Crystal	System	Theory	Remark	Result
Zn2SnO4 (P4122), with 3.12% of O replaced by F (1.5 × 10^21 cm^-3)	periodic array of neutral dopants, site beside 3 Zn and 1 Sn, at the undoped r2SCAN lattice, site symmetry 1	DFT (r2SCAN)	the same calculation in HSE06 missed its lab check; another form is close in energy, and other methods may prefer it	spin-orbit correction to the optical effective mass m*_opt in a rigid-band model of the pristine host at equal electron density 0.0 %
InP:Ca (F-43m, N_Ca = 3.1×10²⁰ cm⁻³, 1.56% of In sites)	ordered neutral dopants, lattice constants fixed at pristine r2SCAN+rVV10 values	DFT (r2SCAN)	the same calculation in HSE06 missed its lab check	SOC-induced change in optical effective mass (undoped host, rigid bands, same hole concentration) 14 %
2H-WSe2 (P63/mmc) with 6.25% of the Se atoms replaced by Sb (2.0×10²¹ cm⁻³)	layered crystal in bulk form, ordered neutral dopants, lattice vectors from the r2SCAN+rVV10-relaxed undoped crystal	r2SCAN on r2SCAN+rVV10 geometries	the same calculation in HSE06 missed its lab check	SOC-induced change in optical effective mass (undoped host, rigid bands, same hole concentration) 9 %
P6₃mc phase of InN with 1.39% of its nitrogen atoms replaced by tellurium (4.5×10²⁰ cm⁻³)	periodic charge-neutral doping, pristine r2SCAN lattice constants	DFT (r2SCAN)	the same calculation in HSE06 missed its lab check	spin-orbit correction to the optical effective mass m*_opt in a rigid-band model of the pristine host at equal electron density 0.0 %
InP:Zr (F-43m, N_Zr = 6.1×10²⁰ cm⁻³, 3.12% of In sites)	periodic supercell, dopant charge state q = 0, undoped r2SCAN+rVV10 cell parameters, site point group -42m	DFT (r2SCAN)	the same calculation in HSE06 missed its lab check; another form is close in energy, and other methods may prefer it; dopant states pin the Fermi level, so the carrier count is an estimate	spin-orbit correction to the optical effective mass m*_opt in a rigid-band model of the pristine host at equal electron density 2 %
GaAlAs2 (P-4m2) with a substitutional Be concentration of 3.4×10²⁰/cm³ (3.12% of Al lattice sites)	ordered alloy, neutral dopants in a periodic supercell, undoped r2SCAN lattice parameters	DFT (r2SCAN)	the same calculation in HSE06 missed its lab check	SOC-induced change in optical effective mass (undoped host, rigid bands, same hole concentration) 23 %
cubic BN (F-43m) with Mg on 6.25% of the B sites (5.3×10²¹ cm⁻³)	periodic array of neutral dopants, at the undoped r2SCAN lattice	DFT (r2SCAN)	the same calculation in HSE06 missed its lab check	SOC-induced change in optical effective mass (undoped host, rigid bands, same hole concentration) 0.0 %